DFT results

PBE0@PBE predicts that CdMg2O3(010) surface (space group Immm) (4.5 Å film) has a theoretical smallest direct gap of 3.849 eV.